Ca2BN2Cl [No. 62] / DFT (r2SCAN) / gap slope with pressure 69.2 meV/GPa / calculated gap slope with log volume -4.57 eV / calculated least direct gap slope with log volume -4.32 eV / hydrostatic bulk modulus 66.1 GPa
pyrochlore Tm2Ru2O7 / DFT (r2SCAN) (remark: 4f levels left out; 4f moments left out) / gap slope with pressure -3.9 meV/GPa / calculated gap slope with log volume 0.85 eV / calculated least direct gap slope with log volume 0.85 eV / log moment slope with log volume 0.36 / hydrostatic bulk modulus 218 GPa
Y2CSe [No. 194] / DFT (r2SCAN) / gap slope with pressure -23.4 meV/GPa / calculated gap slope with log volume 2.43 eV / calculated least direct gap slope with log volume 2.35 eV / hydrostatic bulk modulus 104 GPa
SrBr2 [Pnma] / r²SCAN+rVV10 / gap slope with pressure 77.3 meV/GPa / calculated gap slope with log volume -1.77 eV / calculated least direct gap slope with log volume -1.77 eV / hydrostatic bulk modulus 22.9 GPa